First-principles data

Calculations on Ga3LaO3 (P1) with DFT-r2SCAN yield a ρ_calc of 5.53 g/cm³, a crystal binding energy relative to isolated atoms of 4.88 eV/atom and an electronic DOS g(E_F) of 0.071 per eV per atom.
Calculations on Fe8BaK7Se8S8 (P-4m2) with r²SCAN+rVV10 yield a ρ_calc of 3.83 g/cm³, an energy above the convex hull of competing phases of 77 meV atom⁻¹, a crystal binding energy relative to isolated atoms of 3.91 eV/atom and an electronic DOS g(E_F) of 0.21 per eV per atom.
With r²SCAN+U, we obtain for Mg6Ni4Mn5O20 (C2) a ρ_calc of 4.51 g/cm³ and an energy above the convex hull of competing phases of 15 meV atom⁻¹.
With DFT-r2SCAN, we obtain for GaIr4Fe3 (Im-3m) a ρ_calc of 15.49 g/cm³, an energy above the convex hull of competing phases of -9 meV atom⁻¹, a crystal binding energy relative to isolated atoms of 5.95 eV/atom and an electronic DOS g(E_F) of 0.15 per eV per atom.
Calculations on Ag4Ba2O3 (R-3m) with DFT-r2SCAN yield a ρ_calc of 6.55 g/cm³, an energy above the convex hull of competing phases of 228 meV atom⁻¹, a crystal binding energy relative to isolated atoms of 3.81 eV/atom and an electronic DOS g(E_F) of 0.58 per eV per atom.
With LAK, we obtain for Sr2Mg3ZnP4 (Pm) a ρ_calc of 3.19 g/cm³ and an energy above the convex hull of competing phases of 2 meV atom⁻¹.
With r²SCAN+rVV10, we obtain for ScAs3S6 (P1) a ρ_calc of 3.12 g/cm³, an energy above the convex hull of competing phases of 40 meV atom⁻¹, a crystal binding energy relative to isolated atoms of 3.83 eV/atom and an electronic DOS g(E_F) of 0.08 per eV per atom.
With DFT-r2SCAN, we obtain for Ba3NF3 (P21/m) a ρ_calc of 5.02 g/cm³, an energy above the convex hull of competing phases of 41 meV atom⁻¹ and a crystal binding energy relative to isolated atoms of 4.81 eV/atom.
With DFT-r2SCAN, we obtain for SnIrNi (P63/mmc) a ρ_calc of 13.94 g/cm³, an energy above the convex hull of competing phases of 99 meV atom⁻¹, a crystal binding energy relative to isolated atoms of 5.10 eV/atom and an electronic DOS g(E_F) of 0.69 per eV per atom.
Calculations on Sr3O2(SO4) (C2/m) with DFT-r2SCAN yield a ρ_calc of 4.21 g/cm³, an energy above the convex hull of competing phases of 55 meV atom⁻¹ and a crystal binding energy relative to isolated atoms of 5.13 eV/atom.
Calculations on MoNiIrSi2 (P21/m) with DFT-r2SCAN yield a ρ_calc of 10.06 g/cm³, a crystal binding energy relative to isolated atoms of 5.91 eV/atom and an electronic DOS g(E_F) of 0.561 per eV per atom.
Calculations on Sn2Ge2Sb5 (P-3m1) (treated as non-magnetic) with r²SCAN+rVV10 yield a ρ_calc of 6.50 g/cm³, a crystal binding energy relative to isolated atoms of 3.20 eV/atom and an electronic DOS g(E_F) of 0.281 per eV per atom.